Calculations on AlIn2Ga3PAs5 (space group R3) with r²SCAN yield an electron effective mass of 0.07 mₑ.